Simulation summary

r2SCAN+rVV10 and r2SCAN gives monoclinic Pd2SnO6 in #12 a centre of the most intense infrared absorption band of 511 cm-1, an absolute infrared intensity of the most intense band of 2111 km/mol, a total integrated IR intensity of 5623 km/mol and a wavenumber of the highest-lying longitudinal polar phonon of 634 cm-1.
r2SCAN+rVV10 and r2SCAN gives WSeS in P-3m1 a centre of the most intense infrared absorption band of 204 cm-1, an absolute infrared intensity of the most intense band of 11.0 km/mol, a total integrated IR intensity of 19.5 km/mol and a wavenumber of the highest-lying longitudinal polar phonon of 420 cm-1.
r2SCAN predicts that hexagonal La3CuSiS7 in #173 has a centre of the most intense infrared absorption band of 251 cm-1, an absolute infrared intensity of the most intense band of 1565 km/mol, a total integrated IR intensity of 5461 km/mol and a wavenumber of the highest-lying longitudinal polar phonon of 560 cm-1.
r2SCAN+rVV10 and r2SCAN predicts that YSc2In3Se6 in C2/m has a centre of the most intense infrared absorption band of 172 cm-1, an absolute infrared intensity of the most intense band of 1119 km/mol, a total integrated IR intensity of 5346 km/mol and a wavenumber of the highest-lying longitudinal polar phonon of 277 cm-1.
r2SCAN+U gives rhombohedral Ca2NiTiO6 in #148 a centre of the most intense infrared absorption band of 580 cm-1, an absolute infrared intensity of the most intense band of 3857 km/mol, a total integrated IR intensity of 19167 km/mol and a wavenumber of the highest-lying longitudinal polar phonon of 739 cm-1.
r2SCAN+U and HSE06 gives distorted trirutile CrTa2O6 a centre of the most intense infrared absorption band of 323 cm-1, an absolute infrared intensity of the most intense band of 1980 km/mol, a total integrated IR intensity of 14581 km/mol and a wavenumber of the highest-lying longitudinal polar phonon of 880 cm-1.
r2SCAN gives orthorhombic La2Bi2Ti3O12 in #42 a centre of the most intense infrared absorption band of 222 cm-1, an absolute infrared intensity of the most intense band of 3814 km/mol, a total integrated IR intensity of 30401 km/mol and a wavenumber of the highest-lying longitudinal polar phonon of 845 cm-1.
r2SCAN and PBEsol+U gives tetragonal Ba6Fe8S15 in #87 a centre of the most intense infrared absorption band of 254 cm-1, an absolute infrared intensity of the most intense band of 2409 km/mol, a total integrated IR intensity of 9892 km/mol and a wavenumber of the highest-lying longitudinal polar phonon of 386 cm-1.
r2SCAN predicts that orthorhombic BaP10 in #36 has a centre of the most intense infrared absorption band of 98 cm-1, an absolute infrared intensity of the most intense band of 105 km/mol, a total integrated IR intensity of 720 km/mol and a wavenumber of the highest-lying longitudinal polar phonon of 484 cm-1.
r2SCAN+U and HSE06 predicts that monoclinic Fe3(PO4)2(OH)2 in #14 has a centre of the most intense infrared absorption band of 1001 cm-1, an absolute infrared intensity of the most intense band of 1959 km/mol, a total integrated IR intensity of 17119 km/mol and a wavenumber of the highest-lying longitudinal polar phonon of 3490 cm-1.
r2SCAN+rVV10 and r2SCAN predicts that defect chalcopyrite CdIn2Se4 in I-4 has a centre of the most intense infrared absorption band of 198 cm-1, an absolute infrared intensity of the most intense band of 478 km/mol, a total integrated IR intensity of 1164 km/mol and a wavenumber of the highest-lying longitudinal polar phonon of 233 cm-1.
r2SCAN and HSE06 gives monoclinic ZnMnGa4S8 in #5 a centre of the most intense infrared absorption band of 324 cm-1, an absolute infrared intensity of the most intense band of 1006 km/mol, a total integrated IR intensity of 4279 km/mol and a wavenumber of the highest-lying longitudinal polar phonon of 393 cm-1.
r2SCAN+U and HSE06 gives cubic Cs2CrF6 in #225 a centre of the most intense infrared absorption band of 600 cm-1, an absolute infrared intensity of the most intense band of 1523 km/mol, a total integrated IR intensity of 1886 km/mol and a wavenumber of the highest-lying longitudinal polar phonon of 655 cm-1.
r2SCAN+rVV10 and r2SCAN predicts that monoclinic GeAsSe in #12 has a centre of the most intense infrared absorption band of 271 cm-1, an absolute infrared intensity of the most intense band of 160 km/mol, a total integrated IR intensity of 402 km/mol and a wavenumber of the highest-lying longitudinal polar phonon of 303 cm-1.
r2SCAN gives P2Te3O11 in P21/c a centre of the most intense infrared absorption band of 1089 cm-1, an absolute infrared intensity of the most intense band of 1952 km/mol, a total integrated IR intensity of 19109 km/mol and a wavenumber of the highest-lying longitudinal polar phonon of 1172 cm-1.
r2SCAN predicts that triclinic La4Cu6MgS10 in #2 has a centre of the most intense infrared absorption band of 199 cm-1, an absolute infrared intensity of the most intense band of 1333 km/mol, a total integrated IR intensity of 8263 km/mol and a wavenumber of the highest-lying longitudinal polar phonon of 341 cm-1.
r2SCAN predicts that CaB3O4(OH)3 in P21/c has a centre of the most intense infrared absorption band of 3261 cm-1, an absolute infrared intensity of the most intense band of 1456 km/mol, a total integrated IR intensity of 13378 km/mol and a wavenumber of the highest-lying longitudinal polar phonon of 3709 cm-1.
r2SCAN predicts that high-temperature La2WO6 has a centre of the most intense infrared absorption band of 334 cm-1, an absolute infrared intensity of the most intense band of 1679 km/mol, a total integrated IR intensity of 10179 km/mol and a wavenumber of the highest-lying longitudinal polar phonon of 913 cm-1.
r2SCAN+U and HSE06 predicts that orthorhombic MnTeO3 in #62 has a centre of the most intense infrared absorption band of 608 cm-1, an absolute infrared intensity of the most intense band of 713 km/mol, a total integrated IR intensity of 3551 km/mol and a wavenumber of the highest-lying longitudinal polar phonon of 732 cm-1.
r2SCAN+rVV10 and r2SCAN gives orthorhombic Sn2SeS in #31 a centre of the most intense infrared absorption band of 171 cm-1, an absolute infrared intensity of the most intense band of 440 km/mol, a total integrated IR intensity of 2299 km/mol and a wavenumber of the highest-lying longitudinal polar phonon of 295 cm-1.
r2SCAN+rVV10 and r2SCAN predicts that rhombohedral ScI3 in #148 has a centre of the most intense infrared absorption band of 184 cm-1, an absolute infrared intensity of the most intense band of 783 km/mol, a total integrated IR intensity of 953 km/mol and a wavenumber of the highest-lying longitudinal polar phonon of 274 cm-1.
r2SCAN+rVV10 and r2SCAN gives CaAg2Te2 in P-3m1 a centre of the most intense infrared absorption band of 159 cm-1, an absolute infrared intensity of the most intense band of 488 km/mol, a total integrated IR intensity of 865 km/mol and a wavenumber of the highest-lying longitudinal polar phonon of 211 cm-1.
r2SCAN predicts that corundum-type Ga2O3 has a centre of the most intense infrared absorption band of 468 cm-1, an absolute infrared intensity of the most intense band of 1310 km/mol, a total integrated IR intensity of 3616 km/mol and a wavenumber of the highest-lying longitudinal polar phonon of 704 cm-1.
r2SCAN gives orthorhombic Mg2GaO2(BO3) in #55 a centre of the most intense infrared absorption band of 1244 cm-1, an absolute infrared intensity of the most intense band of 1268 km/mol, a total integrated IR intensity of 6355 km/mol and a wavenumber of the highest-lying longitudinal polar phonon of 1403 cm-1.